First-principles data

Q: What does GGA-PBEsol give for ordered K1.5Na0.5O (space group P-3m1, #164)?
A: The formation energy is -1.0 eV per atom.

Q: What does r2SCAN+D4 give for Cl4LiTl (space group C2/m, #12)?
A: The formation energy is -1.3 eV per atom.

Q: What does HSE06+D3(BJ) give for MoSe4V (space group Pmma, #51)?
A: The formation energy is -0.7 eV per atom.

Task: estimate the HSE result for Bi6SSb4Se (space group C2/m, #12).
Answer: formation energy 0.0 eV per atom

Q: What does LDA give for Au4Ni (space group I4/m, #87) (remark: doubtful: it includes the strain energy of another functional's geometry)?
A: The formation energy is 0.1 eV per atom.

Q: What does HSE give for CSi5Sn2 (space group I-4, #82)?
A: The formation energy is 0.2 eV per atom.

Q: What does r2SCAN+rVV10 give for Cu2NiTi5 (space group I4/mmm, #139)?
A: The formation energy is 0.0 eV per atom.

Q: What does r2SCAN-L give for Ag3CuP4Se4 (space group Pm, #6) (remark: doubtful: it includes the strain energy of another functional's geometry)?
A: The formation energy is -0.1 eV per atom.

Q: What does OFR2 give for ZrRhGe (space group Pnma) (remark: doubtful: it includes the strain energy of another functional's geometry)?
A: The formation energy is -1.0 eV per atom.

Q: What does GGA-PBEsol give for β-AgGaO2?
A: The formation energy is -1.2 eV per atom.

Q: What does r²SCAN give for Hf5Ni4TiZn2 (space group I4/mmm, #139)?
A: The formation energy is -0.3 eV per atom.

Q: What does r²SCAN give for HfTa3C2 (space group C2/m)?
A: The formation energy is -0.7 eV per atom.

Q: What does GGA-PBEsol give for AlPdRhZr (space group I-4m2, #119)?
A: The formation energy is -0.9 eV per atom.

Task: estimate the MS0 result for a sheet of ZrSnSSe3 (space group Pm) (1 layer) (remark: doubtful: it includes the strain energy of another functional's geometry).
Answer: formation energy -0.9 eV per atom

Q: What does GGA-PBEsol give for MnCo3 (space group R-3m) (remark: doubtful)?
A: The formation energy is 0.0 eV per atom.

Task: estimate the PET-OMat-S (machine-learned potential) result for Mo4S2Se5Te (space group Pm, #6) (remark: doubtful: it includes the strain energy of another functional's geometry).
Answer: formation energy -0.7 eV per atom

Q: What does optB86b-vdW give for hexagonal GePd2 (space group P-62m, #189) (remark: doubtful: it includes the strain energy of another functional's geometry)?
A: The formation energy is -0.5 eV per atom.

Task: estimate the r2SCAN+SOC result for MgYPd4Sn2 (space group R-3m) (remark: doubtful: it includes the strain energy of another functional's geometry).
Answer: formation energy -0.8 eV per atom

Q: What does GGA-PBEsol give for Al5As6Ga3In4P6 (space group P1, #1)?
A: The formation energy is -0.3 eV per atom.

Q: What does HSE give for N5Ta4 (space group I4/m, #87) (remark: doubtful: it includes the strain energy of another functional's geometry)?
A: The formation energy is -1.2 eV per atom.

Q: What does r²SCAN give for Hf3LaO14Y3Zr (space group R-3m, #166)?
A: The formation energy is -3.9 eV per atom.

Task: estimate the vdW-DF-C09 result for Ag3AuCu (space group C2/c, #15) (remark: doubtful: it includes the strain energy of another functional's geometry).
Answer: formation energy 0.0 eV per atom

Q: What does HSE give for CeScSb (space group I4/mmm) (remark: doubtful: it includes the strain energy of another functional's geometry)?
A: The formation energy is -1.0 eV per atom.

Q: What does r²SCAN give for Au3BaBi3 (space group P6_3/m, #176) (remark: doubtful: it includes the strain energy of another functional's geometry)?
A: The formation energy is -0.4 eV per atom.